We ran r²SCAN+rVV10 with HSE06 band edges on a Fe atom occupying a Cd lattice site in wurtzite cadmium sulfide (P63mc) (remark: such peaks were too low in GaN; this method missed its lab check on levels) and found that its PL band maximum ħω_max for radiative capture of a VBM hole in charge state 0 is 0.90 eV.

We ran r²SCAN with HSE06 band edges + a polaron self-interaction correction on a La atom occupying an In lattice site in bixbyite indium oxide (Ia-3) (Wyckoff position 24d, coordinated by 6 O at an average distance of 2.19 Å) (remark: a charge may not be stable; such peaks were too low in GaN) and found that its Eem (radiative e⁻ capture, initial charge +1) is 1.36 eV.

We ran r²SCAN+rVV10 with HSE06 band edges on Bi on W's site in 2H-WS2 (P63/mmc) (remark: not converged with the cell's size; a lower state may be missing; such peaks were too low in GaN; this method missed its lab check on levels) and found that its Eem (radiative e⁻ capture, initial charge 0) is 1.21 eV.

When interstitial Ti in ZnTe (F-43m) is calculated with r²SCAN+rVV10 with HSE06 band edges (remark: a lower state may be missing; such peaks were too low in GaN), the Eem (radiative e⁻ capture, initial charge +2) is 1.45 eV.

When Ir on Si's site in 4H-SiC (P63mc) (on the 2b site with 4 C neighbours at a mean 1.89 Å) is calculated with r²SCAN with HSE06 band edges (remark: such peaks were too low in GaN), the PL band maximum ħω_max for radiative capture of a VBM hole in charge state 0 is 1.64 eV.

When a Na atom occupying a Si lattice site in beta-silicon nitride is calculated with r²SCAN with HSE06 band edges (remark: an unsure finite-size correction; such peaks were too low in GaN), the Eem (radiative e⁻ capture, initial charge -2) is 2.07 eV.

We ran r²SCAN with HSE06 band edges on Sc on Ta's site in B-Ta2O5 (C2/c) (remark: a charge may not be stable; such peaks were too low in GaN) and found that its Eem (radiative e⁻ capture, initial charge -1) is 2.25 eV.

When a Cr atom occupying an Al lattice site in magnesium aluminate spinel (Fd-3m) is calculated with r²SCAN with HSE06 band edges (remark: such peaks were too low in GaN; this method missed its lab check on levels), the Eem (radiative e⁻ capture, initial charge +1) is 4.28 eV.

We ran r²SCAN+rVV10 with HSE06 band edges on a Fe atom occupying an In lattice site in In3AlAs4 (P-43m) (atomically ordered alloy) (remark: such peaks were too low in GaN; this method missed its lab check on levels) and found that its PL band maximum ħω_max for radiative capture of a VBM hole in charge state -1 is 0.73 eV.

We ran r²SCAN with HSE06 band edges on C on O's site in rhombohedral BaTiO3 (R3m) (remark: such peaks were too low in GaN) and found that its PL band maximum ħω_max for radiative capture of a VBM hole in charge state 0 is 0.79 eV.

When Cl in an interstitial position in inverse spinel zinc orthostannate (P4122) is calculated with r²SCAN with HSE06 band edges (remark: a lower state may be missing; such peaks were too low in GaN), the PL band maximum ħω_max for radiative capture of a VBM hole in charge state -1 is 1.29 eV.

When an Ir atom occupying an Al lattice site in InAl7N8 (Cm) (ordered compound, not a random alloy, Wyckoff site 4b, 4 × N at d_avg = 1.90 Å) is calculated with r²SCAN with HSE06 band edges (remark: such peaks were too low in GaN), the Eem (radiative e⁻ capture, initial charge +1) is 1.71 eV.

We ran r²SCAN with HSE06 band edges + a polaron self-interaction correction on Gd on Hf's site in HfO2 (Pca21) (remark: a charge may not be stable; such peaks were too low in GaN; this method missed its lab check on levels) and found that its Eem (radiative e⁻ capture, initial charge 0) is 4.10 eV.

We ran r²SCAN+rVV10 with HSE06 band edges on a C atom occupying a Sb lattice site in α-antimony telluride (remark: an unsure finite-size correction; a charge may not be stable; such peaks were too low in GaN; this method missed its lab check on levels) and found that its PL band maximum ħω_max for radiative capture of a VBM hole in charge state -1 is 0.17 eV.

We ran r²SCAN with HSE06 band edges on interstitial Mo in rhombohedral YOF (R-3m) (remark: a lower state may be missing; such peaks were too low in GaN) and found that its PL band maximum ħω_max for radiative capture of a VBM hole in charge state +1 is 2.78 eV.

When interstitial Ni in wurtzite AlN (P63mc) is calculated with r²SCAN with HSE06 band edges (remark: a lower state may be missing; such peaks were too low in GaN), the Eem (radiative e⁻ capture, initial charge +1) is 2.05 eV.

We ran r²SCAN with HSE06 band edges on an Ag atom occupying a Pb lattice site in PbZrO3 (lead zirconate) (Pbam) (Wyckoff position 4h, coordinated by 8 O at 2.73 Å on average) (remark: such peaks were too low in GaN; this method missed its lab check on levels) and found that its Eem (radiative e⁻ capture, initial charge +1) is 1.78 eV.

When a substitutional Ti impurity in cubic diamond (carbon) is calculated with r²SCAN with HSE06 band edges (remark: such peaks were too low in GaN; this method missed its lab check on levels), the PL band maximum ħω_max for radiative capture of a VBM hole in charge state -1 is 4.07 eV.

When Al in an interstitial position in cubic boron arsenide (F-43m) is calculated with r²SCAN with HSE06 band edges (remark: a lower state may be missing; such peaks were too low in GaN), the PL band maximum ħω_max for radiative capture of a VBM hole in charge state +1 is 0.90 eV.

We ran r²SCAN with HSE06 band edges on a W atom occupying an Al lattice site in α-aluminum fluoride (remark: such peaks were too low in GaN) and found that its PL band maximum ħω_max for radiative capture of a VBM hole in charge state 0 is 4.06 eV.

When a H atom occupying an O lattice site in ZrO2 (zirconia) (Pca21) (4a site, nearest neighbours 3 Zr + 1 O, d_avg = 2.23 Å) is calculated with r²SCAN with HSE06 band edges + a polaron self-interaction correction (remark: the carriers may be the host's own; a charge may not be stable; such peaks were too low in GaN; this method missed its lab check on levels), the PL band maximum ħω_max for radiative capture of a VBM hole in charge state 0 is 3.94 eV.

We ran r²SCAN with HSE06 band edges on a Cl atom occupying an O lattice site in wurtzite beryllium oxide (remark: a charge may not be stable; such peaks were too low in GaN; this method missed its lab check on levels) and found that its PL band maximum ħω_max for radiative capture of a VBM hole in charge state 0 is 5.88 eV.

We ran r²SCAN with HSE06 band edges on Co in an interstitial position in cubic strontium titanate (remark: a lower state may be missing; such peaks were too low in GaN) and found that its Eem (radiative e⁻ capture, initial charge +3) is 1.07 eV.

When a Co atom occupying a Zr lattice site in HfZrO4 (HZO) (Cmmm) is calculated with r²SCAN with HSE06 band edges (remark: such peaks were too low in GaN; this method missed its lab check on levels), the Eem (radiative e⁻ capture, initial charge -1) is 2.25 eV.

We ran r²SCAN with HSE06 band edges on a Pt atom occupying a Ga lattice site in alpha-gallium nitride (remark: such peaks were too low in GaN) and found that its Eem (radiative e⁻ capture, initial charge +1) is 1.57 eV.

When a Ge atom occupying an Al lattice site in corundum (alumina) is calculated with r²SCAN with HSE06 band edges (remark: such peaks were too low in GaN; this method missed its lab check on levels), the PL band maximum ħω_max for radiative capture of a VBM hole in charge state -1 is 3.92 eV.

When a Ru atom occupying an Al lattice site in zinc-blende aluminum phosphide is calculated with r²SCAN with HSE06 band edges (remark: such peaks were too low in GaN), the PL band maximum ħω_max for radiative capture of a VBM hole in charge state 0 is 1.02 eV.

When P in an interstitial position in ScAl7N8 (Cm) (atomically ordered alloy) is calculated with r²SCAN with HSE06 band edges (remark: a lower state may be missing; such peaks were too low in GaN), the PL band maximum ħω_max for radiative capture of a VBM hole in charge state -1 is 2.26 eV.

When Zn on Pb's site in Pb2ZrTiO6 (R3m) (on the 3a site with 9 O neighbours at a mean 2.77 Å) is calculated with r²SCAN with HSE06 band edges (remark: may be too deep; the carriers may be the host's own; a charge may not be stable; such peaks were too low in GaN), the PL band maximum ħω_max for radiative capture of a VBM hole in charge state -2 is 1.73 eV.

We ran r²SCAN with HSE06 band edges on Mn in an interstitial position in GeSi3 (P-4m2) (atomically ordered alloy) (remark: a lower state may be missing; a charge may not be stable; such peaks were too low in GaN; this method missed its lab check on levels) and found that its Eem (radiative e⁻ capture, initial charge +2) is 0.62 eV.

We ran r²SCAN with HSE06 band edges + a polaron self-interaction correction on a Br atom occupying an O lattice site in rutile titanium dioxide (remark: such peaks were too low in GaN; this method missed its lab check on levels) and found that its PL band maximum ħω_max for radiative capture of a VBM hole in charge state 0 is 2.59 eV.

When Ag on Y's site in cubic Y2O3 (Ia-3) (on the 8a site with 6 O neighbours at a mean 2.28 Å) is calculated with r²SCAN with HSE06 band edges (remark: such peaks were too low in GaN), the Eem (radiative e⁻ capture, initial charge -1) is 1.86 eV.